Formula & Case & Functional & Remark & Result \\
\hline
amorphous SiO2 with 4.1 OH per nm² & reaction O-[C10H23Si]* + MoO2Cl2 → O-MoOCl2(O[C10H23Si])* at a full inhibitor layer of (dimethylamino)dimethyl(octyl)silane (bound by SiMe2(nOct)(NMe2) + H* → SiC10H23* + C2H7N; 2.8 per nm²), 1.45 nm² cell, gas at 10 Pa & transition-state theory on optB88-vdW//r2SCAN+rVV10 & not checked against measurements; an unconfirmed saddle; one patch of a glass that a learned potential made; the product can fall back, so it assumes a further step that takes 1 s; the slab has a lower form; with estimated vibrations & lg(r_net / s⁻¹) per site, competing pathways excluded, T = 250 °C -13.8; lg(r_net / s⁻¹) per site, competing pathways excluded, T = 400 °C -12.1; lg(r_net / s⁻¹) per site, competing pathways excluded, T = 550 °C -12.3 \\
pristine (100) surface of TiN & reaction MoO2Cl2 → MoO2Cl* + Cl* at a full inhibitor layer of benzaldehyde (bound by benzaldehyde → benzaldehyde*; 2.2 per nm²), less one molecule per cell,, 1.78 nm² cell, gas at 10 Pa & transition-state theory on r2SCAN+rVV10 & not checked against measurements; the product can fall back, so it assumes a further step that takes 1 s; with estimated vibrations & lg(r_net / s⁻¹) per site, competing pathways excluded, T = 250 °C -8.5; lg(r_net / s⁻¹) per site, competing pathways excluded, T = 400 °C -6.4; lg(r_net / s⁻¹) per site, competing pathways excluded, T = 550 °C -5.0 \\
amorphous HfO₂ film surface with an areal OH density of 6.7/nm² & reaction OH* + OctSH → C8H17S* + H2O (OctSH = 1-octanethiol), 2.39 nm² cell, gas at 10 Pa & transition-state theory on HSE06-D3(BJ)//r2SCAN+rVV10 & r2SCAN+rVV10 missed its lab check on sticking probabilities; a lower path may exist; one patch of a glass that a learned potential made & lg(r_net / s⁻¹) per site, competing pathways excluded, T = 150 °C 2.6; lg(r_net / s⁻¹) per site, competing pathways excluded, T = 250 °C 4.2; lg(r_net / s⁻¹) per site, competing pathways excluded, T = 350 °C 4.2; lg(r_net / s⁻¹) per site, competing pathways excluded, T = 450 °C 4.0 \\
clean (0001) facet of Ru & reaction HfCp(NMe2)3 → C11H22HfN3* + H* (by C-H scission; HfCp(NMe2)3 = (cyclopentadienyl)tris(dimethylamido)hafnium) at a full inhibitor layer of benzenethiol (bound by PhSH → C6H5S* + ½ H2; 1.9 per nm²), 1.57 nm² cell, gas at 10 Pa & transition-state theory on r2SCAN+rVV10 & not checked against measurements; assumes that the H is carried off; the inhibitors move aside, over an unknown barrier; with estimated vibrations & lg(r_net / s⁻¹) per site, competing pathways excluded, T = 150 °C -9.3; lg(r_net / s⁻¹) per site, competing pathways excluded, T = 250 °C -8.8; lg(r_net / s⁻¹) per site, competing pathways excluded, T = 350 °C -8.5 \\